First-principles data

Task: estimate the DFT-PBEsol result for GeTi3O8 (space group #160).
Answer: ρ 2.035 g/cm³, average nearest-neighbour interatomic distance 1.776 Å, cell parameter a 5.828 Å, unit cell dimension c 28.65 Å and Ti-site bond length averaged over the 4 nearest neighbours 1.801 Å

Task: estimate the DFT-PBE result for the tin tungsten oxide SnWO5 (space group #38).
Answer: ρ 6.304 g/cm³, average nearest-neighbour interatomic distance 1.910 Å, cell parameter a 3.832 Å, unit-cell parameter b 3.813 Å, unit cell dimension c 13.80 Å and Sn-site bond length averaged over the 5 nearest neighbours 2.045 Å

Q: What does DFT-PBE give for intermetallic Li2AuPtCd4 (space group #160)?
A: The ρ is 9.732 g/cm³, the average nearest-neighbour interatomic distance is 2.779 Å, the cell parameter a is 4.697 Å, the unit cell dimension c is 22.92 Å and the Pt-site bond length averaged over the 14 nearest neighbours is 3.060 Å.

Task: estimate the DFT-r2SCAN result for A15 PtNb3 (space group #223) (+2% biaxial strain in the (001) plane).
Answer: ρ 11.08 g/cm³, average nearest-neighbour interatomic distance 2.671 Å, minimum first-shell distance around Pt 2.877 Å, maximum first-shell bond length around platinum 2.944 Å and (001) out-of-plane strain -1.139 %
As measured, unstrained PtNb3 (Pm-3n) has a density of 11.5 g/cm³.

Task: estimate the DFT-PBE result for RbLiNb2O6 (space group R3).
Answer: ρ 3.747 g/cm³, average nearest-neighbour interatomic distance 2.004 Å, cell parameter a 5.365 Å, unit cell dimension c 19.96 Å and Rb-site bond length averaged over the 6 nearest neighbours 2.941 Å

Q: What does DFT-PBE give for the gold gallium oxide AuGaO2 (space group #194)?
A: The ρ is 9.882 g/cm³, the average nearest-neighbour interatomic distance is 2.047 Å, the cell parameter a is 3.053 Å, the unit cell dimension c is 12.44 Å and the Au-site bond length averaged over the 2 nearest neighbours is 2.107 Å.

Q: What does DFT-PBE give for ZrSi2O6 (space group #21)?
A: The ρ is 2.585 g/cm³, the average nearest-neighbour interatomic distance is 1.664 Å, the cell parameter a is 5.204 Å, the unit-cell parameter b is 9.958 Å, the unit cell dimension c is 6.034 Å and the Zr-site bond length averaged over the 4 nearest neighbours is 1.958 Å.

Task: estimate the DFT-PBEsol result for intermetallic FePtPd2 (space group #225).
Answer: ρ 13.37 g/cm³, average nearest-neighbour interatomic distance 2.654 Å, cell parameter a 6.130 Å and Pt-site bond length averaged over the 8 nearest neighbours 2.654 Å